Computed values

We ran PET-MAD (a learned potential, unrelaxed) on the Se_Si defect at film site 12 of Si/a-Ti₀.₅₀Si₀.₅₀ interface sample 24 (coordination environment: 5 Ti, 3 Si) and found that its ΔE_seg (bulk reference) is -0.649 eV.
We ran r²SCAN (VASP, relaxed) on the indium dopant replacing silicon at site 3 of atomic plane 2 (coordinated by 4 Si) at the interface between silicon and amorphous Ti₀.₃₃Si₀.₆₇, sample 4 and found that its ΔE_seg (bulk reference) is -0.598 eV, its electron Schottky barrier shift ΔφBn is 0.385 eV and its volume increase due to the dopant is 8.63 Å³.
When the indium dopant occupying germanium site 4 in atomic plane 3, surrounded by 1 Ti, 1 Ge and 3 Si atoms, in sample 4 of the interface between Si₀.₅Ge₀.₅ and amorphous Ti₀.₃₃(Si,Ge)0.67 is calculated with r²SCAN (our DFT code, unrelaxed), the ΔE_seg (bulk reference) is -0.734 eV and the electron Schottky barrier shift ΔφBn is 0.487 eV.
We ran PET-MAD (a learned potential, unrelaxed) on the C_Si defect at film site 1 of Si/a-Ti₀.₅₀Si₀.₅₀ interface sample 11 (coordination environment: 6 Ti, 2 Si) and found that its ΔE_seg (bulk reference) is -0.0731 eV.
When phosphorus replacing silicon at site 1 (surrounded by 3 Ge and 1 Si) in atomic layer 2 of sample 4 of an amorphous Ti₀.₅₀(Si,Ge)0.50 contact on Si₀.₅Ge₀.₅ is calculated with PET-MAD (a learned potential, unrelaxed), the ΔE_seg (bulk reference) is -0.151 eV.
When B for Si in plane 2 (site 2, with 4 Si as neighbours) at a contact of amorphous Ti0.33Si0.67 on Si, sample 4 is calculated with PET-MAD (a learned potential, unrelaxed), the ΔE_seg (bulk reference) is -0.0496 eV.
When the P_Si defect at film site 2 of Si/a-Ti₀.₅₀Si₀.₅₀ interface sample 23 (coordination environment: 5 Ti, 2 Si) is calculated with r²SCAN (VASP, relaxed), the ΔE_seg (bulk reference) is -1.37 eV, the electron Schottky barrier shift ΔφBn is 0.0567 eV and the volume increase due to the dopant is 0.626 Å³.
When P in a void of the film (site 2, with 3 Zr and 3 Si as neighbours) at a contact of amorphous Zr0.50Si0.50 on Si, sample 2 is calculated with HSE06 (VASP, unrelaxed), the ΔE_seg (bulk reference) is -0.0879 eV and the electron Schottky barrier shift ΔφBn is 0.0286 eV.
When As for Si in plane 3 (site 3, with 4 Si as neighbours) at a contact of amorphous Y0.33Si0.67 on Si, sample 4 is calculated with HSE06 + SOC (our DFT code), the ΔE_seg (bulk reference) is -0.56 eV and the electron Schottky barrier shift ΔφBn is -0.685 eV.
When Ga for Ge in the film (site 10, with 8 Ti as neighbours) at a contact of amorphous Ti0.50(Si,Ge)0.50 on Si0.5Ge0.5, sample 17 is calculated with HSE06 + SOC, the ΔE_seg (bulk reference) is -0.0192 eV and the electron Schottky barrier shift ΔφBn is -0.0377 eV.
When the Si/amorphous Ti₀.₅₀Si₀.₅₀ interface (sample 1) with Ga in place of Si at site 4 of layer 3 (neighboring atoms: 1 Ti and 4 Si) is calculated with r²SCAN (VASP, relaxed), the ΔE_seg (bulk reference) is -1.17 eV, the electron Schottky barrier shift ΔφBn is 0.281 eV and the volume increase due to the dopant is 1.17 Å³.
We ran PET-MAD (a learned potential, unrelaxed) on substitutional B on Ge site 3 (4 Ti and 3 Si neighbors) in the amorphous Ti₀.₅₀(Si,Ge)0.50 contact film on Si₀.₅Ge₀.₅ (wide sample 3) and found that its ΔE_seg (bulk reference) is -0.596 eV.
We ran HSE06 + SOC on As for Si in plane 4 (site 1, with 4 Si as neighbours) at a contact of amorphous Mo0.33Si0.67 on Si, sample 1 and found that its ΔE_seg (bulk reference) is -0.5 eV and its electron Schottky barrier shift ΔφBn is -0.587 eV.
We ran r²SCAN (VASP, relaxed) on the antimony dopant replacing silicon at site 1 of atomic plane 4 (coordinated by 4 Si) at the interface between silicon and amorphous Zr₀.₅₀Si₀.₅₀, sample 2 and found that its ΔE_seg (bulk reference) is -0.539 eV, its electron Schottky barrier shift ΔφBn is -0.282 eV and its volume increase due to the dopant is 1.19 Å³.
When the Se impurity occupying the Si site with 1 Ge and 3 Si neighbours on the film side of the interface between Si₀.₅Ge₀.₅ and amorphous Ti₀.₅₀(Si,Ge)0.50 (site 2, sample 7) is calculated with PET-MAD (a learned potential, unrelaxed), the ΔE_seg (bulk reference) is -1.34 eV.
When S substituting for Si on the film side of the a-Ti₀.₅₀(Si,Ge)0.50/Si₀.₅Ge₀.₅ contact (site 2, coordinated to 2 Ti, 3 Ge and 2 Si, sample 1) is calculated with r²SCAN (VASP, relaxed), the ΔE_seg (bulk reference) is -2.28 eV, the electron Schottky barrier shift ΔφBn is -0.0184 eV and the volume increase due to the dopant is 8.05 Å³.
When Sb_Ge at film site 4 of the a-Ti₀.₅₀(Si,Ge)0.50/Si₀.₅Ge₀.₅ contact (6-fold Ti coordination, sample 21) is calculated with r²SCAN (VASP, relaxed, spin orbit: False), the ΔE_seg (bulk reference) is -1.37 eV, the electron Schottky barrier shift ΔφBn is 0.0207 eV and the volume increase due to the dopant is 7.70 Å³.
We ran PET-MAD (a learned potential, unrelaxed) on the C_Ge defect at film site 1 of Ge/a-Ni₀.₅₀Ge₀.₅₀ interface sample 4 (coordination environment: 2 Ni, 3 Ge) and found that its ΔE_seg (bulk reference) is 0.225 eV.
We ran PET-MAD (a learned potential, unrelaxed) on the Sn_Si defect at film site 10 of Si/a-Ti₀.₆₂Si₀.₃₈ interface sample 1 (coordination environment: 8 Ti, 1 Si) and found that its ΔE_seg (bulk reference) is -0.185 eV.
When the Si/amorphous Hf₀.₅₀Si₀.₅₀ interface (sample 4) with In in place of Si at site 4 of layer 2 (neighboring atoms: 1 Hf and 4 Si) is calculated with HSE06 + SOC, the ΔE_seg (bulk reference) is -1.93 eV and the electron Schottky barrier shift ΔφBn is 0.215 eV.
We ran HSE06 (VASP, unrelaxed) on the tin dopant occupying germanium site 3 in atomic plane 1, surrounded by 3 Ti, 1 Ge and 2 Si atoms, in sample 3 of the interface between Si₀.₅Ge₀.₅ and amorphous Ti₀.₆₂(Si,Ge)0.38 and found that its ΔE_seg (bulk reference) is -0.0882 eV and its electron Schottky barrier shift ΔφBn is 0.00263 eV.
When the antimony dopant replacing silicon at site 1 of atomic plane 2 (coordinated by 4 Si) at the interface between silicon and amorphous Ti₀.₅₀Si₀.₅₀, sample 14 is calculated with r²SCAN (VASP, relaxed), the ΔE_seg (bulk reference) is -0.552 eV, the electron Schottky barrier shift ΔφBn is -0.0209 eV and the volume increase due to the dopant is 6.23 Å³.
When Sn for Si in the film (site 7, with 6 Ni and 2 Si as neighbours) at a contact of amorphous Ni0.50Si0.50 on Si, sample 2 is calculated with PET-MAD (a learned potential, unrelaxed), the ΔE_seg (bulk reference) is 1.41 eV.
When the Si/amorphous Pt₀.₅₀Si₀.₅₀ interface (sample 2) with Ga in place of Si at site 1 of layer 1 (neighboring atoms: 2 Pt and 2 Si) is calculated with PET-MAD (a learned potential, unrelaxed), the ΔE_seg (bulk reference) is 0.161 eV.